First-principles data

* Si dangling bond (backed by two Si and one O) with added H near the interface of SiO2 on Si(001) under 1.5% biaxial tension, 0.8 Å from interface 2 on the Si side: HSE (remark: one site in one model; a lower structure may be missing; this method missed its lab check) binding energy of H relative to a free H atom (positive if bound), charge state 0 before and after binding 3.36 eV, dissociation energy to release a free H atom with the Fermi level at the VBM of Si (positive if bound) 2.91 eV, hydrogen binding energy referenced to the free atom for a Fermi level in the middle of the silicon band gap (positive when bound) 3.35 eV, energy gained on binding a free hydrogen atom when the Fermi level lies at the conduction band minimum of silicon 3.36 eV
* O dangling bond (backbond to one Si) near the SiO2/strained-Si0.75Ge0.25(110) interface, Si0.75Ge0.25 strained to Si, 5.7 Å into the amorphous SiO2 from interface 1, total charge 0, reaction: O-H + H′2 → O-H′ + HH′: r²SCAN + harmonic transition-state theory (remark: one path at one site in one model; only H's modes are counted; no tunnelling; the same calculation in HSE06 missed its lab check) forward-rate isotope ratio, H over D, at T = 125 °C 2.9, forward-rate isotope ratio, H over D, at T = 400 °C 2.5, reverse H/D kinetic isotope effect at 125 °C 2.9, reverse H/D kinetic isotope effect at 400 °C 2.5
* amorphous In-Ga-O with In:Ga = 1:2, O atom (bonded to 1 In and 2 Ga at 1.85 to 2.13 Å) (the 3rd highest in coupling of 3 such), sample 8, generated by quenching, no defect introduced: r²SCAN (remark: such values missed their lab check; a learned potential made the glass; the sign means little, as η is near 1) ¹⁷O quadrupolar coupling constant C_Q 4.66 MHz, η_Q 0.90
* reaction Al(N(CH3)2)2Cl* → Al(N(CH3)2)Cl* + N(CH3)2* on Al/Cu-terminated θ-CuAl2(101): r²SCAN+rVV10//rev-vdW-DF2 (remark: the same calculation in rev-vdW-DF2 missed its lab check) activation energy from the adsorbed reactant 0.63 eV, apparent activation barrier, referenced to the gas-phase reactant -2.17 eV
* hydroxylated α-cristobalite SiO2(101) (single silanols, 4.9 OH/nm²), band of the Si-O stretch of OH bonded to Si (mixed with the motion of the slab's own bonds; 4 modes per cell) at the reacting site after the step B-O-H* + HfCl4 → B-O-HfCl3* + HCl (earlier: BCl3 binds at O-H and loses Cl as HCl, then H2O replaces the grafted group's Cl with OH, releasing HCl (twice)), computational cell 1.6 nm² in area: rev-vdW-DF2 (remark: the product may have lower forms) avg. bond length (stretching bonds) 1.635 Å
* perovskite-type SrTiO3/SrZrO3 superlattice with (001) interfaces, 3 then 1 cation planes, unstressed, s.g. Pc, a ≤ b in pseudocubic axes: LDA (remark: the same calculation in PBEsol on the r2SCAN+rVV10 structure missed its lab check; its symmetry isn't settled) optical relative permittivity parallel to a 5.73, clamped-ion permittivity along the b axis 5.73, ε_∞ along c 5.78
* the reaction (CH3)2NNH2* → CH3N(CH2)NH2* + H* on Mo(110) precovered with 10.7 O per nm², 1.12 nm² cell: optB88-vdW//rev-vdW-DF2 (remark: the same calculation in rev-vdW-DF2 missed its lab check on clean surfaces' barriers; the layer has a lower arrangement that the search missed; the barrier may be too high, as the path starts above the reactants' lowest state; the layer rearranges into a higher form than its reference, and a lower one may exist) ΔE_TS relative to the clean surface (gas-phase reference for both) 0.86 eV
* amorphous mixed oxide of indium, gallium and zinc in the atomic proportions 2:3:1, Zn atom (bonded to 3 O at 1.85 to 1.96 Å), sample 3, generated by quenching, no defect introduced: HSE06 on r²SCAN geometries (remark: such values missed their lab check; a learned potential made the glass) ⁶⁷Zn quadrupolar coupling constant C_Q 48.9 MHz